{"compound": "hafnium tungstate", "space_group": "P-3m1", "system": "2D sheet, 2 layers thick", "method": "HSE06+D3", "computed direct band gap [eV]": 5.396}
{"compound": "Ge4 Mn1 Se5", "system": "film, in (100) orientation,, film thickness ~9 Å", "method": "GGA-PBEsol", "net magnetization [μ_B/atom]": 0.50}
{"compound": "Ag5 Cu3(11-20) surface", "space_group": "R3m", "system": "film 4.2 angstroms in thickness", "method": "r2SCAN meta-GGA", "WF [eV]": 4.23}
{"compound": "barium titanate", "space_group": "C2/m", "system": "neutral H interstitial defect (H_{i}), supercell size: 30 atoms", "method": "r²SCAN+rVV10", "cell spin magnetic moment [μB]": 1, "maximum site-projected spin moment [μB]": 0.480}
{"compound": "Cd4ZnSeTe4", "space_group": "Cm", "system": "(010) surface, 6.7 Å film", "method": "r2SCAN meta-GGA", "computed band-gap energy [eV]": 1.94}
{"compound": "Ba2 Hf2 O7 Sr1", "space_group": "I4/mmm", "method": "HSE06 hybrid DFT", "computed largest energy gap near the Fermi level [eV]": 5.152, "computed E_LUMO − E_HOMO [eV]": 5.152}
{"compound": "Y3CoTe", "space_group": "P21/m", "system": "(010) surface, 3.9 Å film", "method": "r2SCAN meta-GGA", "computed band-gap energy [eV]": 0.00}
{"compound": "Cu2 Sn1 Zr1", "space_group": "P6_3/mmc", "method": "HSE12s", "density of states N(E) averaged over approximately E_F ± 0.2 eV [states/eV per atom]": 0.169}
{"compound": "NiAs-type cobalt(II) sulfide(10-10) surface", "space_group": "P6_3/mmc", "system": "film 5.7 angstroms in thickness", "method": "PET-OMAD-S (machine-learned potential)", "surface formation energy [J m⁻²]": 0.44}
{"compound": "magnesium boron nitride", "space_group": "P6_3/m", "system": "neutral Mg-site vacancy (VMg), supercell size: 28 atoms", "method": "HSE06 hybrid DFT", "computed largest energy gap near the Fermi level [eV]": 3.192, "computed E_LUMO − E_HOMO [eV]": 3.192}
{"compound": "YRhAl4Ge2", "space_group": "R-3m", "system": "(11-20) surface, 10.2 Å film", "method": "r²SCAN+D3(BJ)+SOC", "remark": "doubtful: it includes the strain energy of another functional's geometry", "surface formation energy [J m⁻²]": 1.57}
{"compound": "O4 Ru1 Ta1(100) surface", "space_group": "I4_1md", "system": "film 10.2 angstroms in thickness", "method": "r2SCAN meta-GGA", "surface formation energy [J m⁻²]": 1.29}
{"compound": "Al7 Cu2 Hf3", "space_group": "C2/m", "system": "Mn substitutional on Cu (MnCu), sublattice concentration 1/6", "method": "r2SCAN meta-GGA", "density of states N(E) averaged over approximately E_F ± 0.4 eV [states/eV per atom]": 0.319}
{"compound": "Nb4WCr3N4", "space_group": "P4mm", "method": "r2SCAN meta-GGA", "density of states N(E) averaged over approximately E_F ± 0.4 eV [states/eV per atom]": 0.340}
{"compound": "Ti12ZnGa3", "space_group": "P4/mmm", "system": "neutral Zn-on-Ti antisite (site 2 of 5), 32-atom cell", "method": "vdW-DF-cx", "density of states N(E) averaged over approximately E_F ± 0.4 eV [states/eV per atom]": 1.096}
{"compound": "Mo2 S8 W1 Zr1", "space_group": "P3m1", "system": "Bi substitutional on Mo (BiMo) (site 2 of 2), sublattice concentration 1/8", "method": "r2SCAN meta-GGA", "remark": "doubtful: it includes the strain energy of another functional's geometry", "substitution energy [eV]": 5.53}